DFT results

[rev-vdW-DF2] reaction AlH(N(CH3)3)* → AlH* + N(CH3)3* on Al-terminated θ-CuAl2(001): Al-N distance in the transition state (breaking bond) = 3.30 Å, magnitude of the transition state's imaginary frequency (rigid slab) = 27 cm-1, net Bader charge on the adsorbate in the transition state = -0.25 e, zero-point correction to the forward barrier = -0.07 eV
[rev-vdW-DF2] surface reaction Al(N(CH3)2)(Cp)(ads) → Al(Cp)(ads) + N(CH3)2(ads) on IrAl(110) with Al/Ir termination (remark: the barrier may be far too high, as the path may not begin at the reactant's lowest pose): Al-N distance in the transition state (breaking bond) = 2.85 Å, magnitude of the transition state's imaginary frequency (rigid slab) = 140 cm-1, net Bader charge on the adsorbate in the transition state = 0.49 e, zero-point correction to the forward barrier = 0.02 eV